Q: What does PBEsol with a finer k-mesh on r2SCAN+rVV10 geometries give for a polar Pca2_1 ZrO2(001) slab between the (110) faces of two tungsten electrodes shorted together (8 cation planes thick, bcc W strained to fit the film, abrupt single-domain model, polarization counted from cubic fluorite, with 1/2 O added for each outermost cation at its top interface) (remark: not checked against measurements)?
A: The energy difference between the polarities (polarized up minus down) is -0.05 J/m².

Task: estimate the r²SCAN result for an O atom (bonded to 3 Ga; to 1 In and 3 Ga without the defect; 2.95 Å from the defect) at an O vacancy with one H 4.1 Å away (charge +1; as H on metal; the missing O was bonded to 3 Ga; the metals nearest to the vacant site are Ga at 2.2 Å, Ga at 2.6 Å, Ga at 2.9 Å, Ga at 3.1 Å and Ga at 3.1 Å) in amorphous In-Ga-O with In:Ga = 1:5 (remark: not checked against measurements; a learned potential made the glass; without the cell's charged background, about 0.2 eV higher per unit of positive charge; with the core hole its sign may differ).
Answer: initial-state O 1s binding-energy shift (relative to its element's mean in the defect-free film) -0.08 eV and initial-state O 1s binding-energy shift (relative to the same atom without the defect) -0.49 eV

Q: What does r2SCAN ΔSCF on HSE06 geometries give for an O atom (bonded to 1 Zn at 1.92 Å and 2 In at 2.03 to 2.12 Å; 2.9 Å from the defect's centre; 5.9 Å into the amorphous In3GaZn2O8 from the interface) at an O vacancy with added N (charge +1; 7.0 Å into the amorphous In3GaZn2O8 from the interface) in a stack of a-Al2O3 on a-In3GaZn2O8 (remark: atoms' shifts narrowly missed their lab check; one small model of the interface; includes a wider rearrangement of the stack)?
A: The core-level O 1s binding-energy shift (relative to the same atom without the defect) is 0.07 eV.

Task: estimate the DD-RSH-CAM result for a Re-for-Al substitution (Re_Al) in InAlP2 [P-4m2, #115].
Answer: distance from the Re atom to its nearest neighbour, P (charge -1) 2.31 Å and displacement of the Re atom from the lattice site (charge -1) 0.13 Å

Task: estimate the r2SCAN molecular dynamics result for one impact of a neutral 25 eV Ne atom on non-crystalline SiO2 having 1.4 free OH groups per nm² of surface (incident along the normal, aimed at a point 0.1 Å from the highest Si atom, on a line that passes 1.28 Å from O at the top and 1.96 Å from H 0.1 Å above the top, slab at 0 K, depths below the host's highest atom, negative above it) (remark: the total energy wasn't well conserved; one trajectory, not a mean; a learned potential made the glass).
Answer: gain in potential energy (at 30.1 fs) 7.59 eV, gain in potential energy (at 37.6 fs) 7.51 eV, gain in potential energy (at 45.1 fs) 9.76 eV, gain in potential energy (at 85.6 fs) 9.87 eV and gain in potential energy (at 247.2 fs) 6.90 eV

Q: What does PBEsol ΔSCF on HSE06 geometries give for a C atom (bonded to 2 C at 1.64 to 1.65 Å and 1 Si at 1.82 Å; 0.7 Å from the defect's centre; 1.2 Å into the 4H-SiC from the interface) at a Si vacancy (charge -2; 0.7 Å into the 4H-SiC from the interface) in a stack of 4H-SiC(11-20) with an overlayer of SiO2 (remark: atoms' shifts narrowly missed their lab check; one small model of the interface; atoms move off their sites; not converged with the cell's size)?
A: The core-level C 1s binding-energy shift (relative to the same atom without the defect) is -1.06 eV, the initial-state part of the C 1s shift (relative to the same atom without the defect) is -0.58 eV and the final-state (screening) part of the C 1s shift (relative to the same atom without the defect) is -0.48 eV.

Q: What does rev-vdW-DF2 give for the reaction Ru(cymene)(chd)* → Ru(cyclo[C(C(CH3)2)CHCHC(CH3)CHCH])(chd)* + H* on Ru(0001) precovered with 7.5 O per nm² (1.59 nm² cell, chd: 1,3-cyclohexadiene, cymene: p-cymene) (remark: this method missed its lab check on clean surfaces' barriers; it binds differently on the clean surface)?
A: The energy of the transition state less that on the clean surface, both relative to the gas is 1.01 eV.

Q: What does G0W0@ωB97X-D3(BJ)//ωB97X-D3(BJ) give for gaseous SnMe3(O2CH) (name: (formato)trimethyltin) (remark: not checked against measurements)?
A: The binding energy of occupied level 14 (counted from the highest, with levels of like energy grouped) is 22.7 eV, the binding energy of occupied level 15 (counted from the highest, with levels of like energy grouped) is 30.3 eV and the binding energy of occupied level 16 (counted from the highest, with levels of like energy grouped) is 33.0 eV.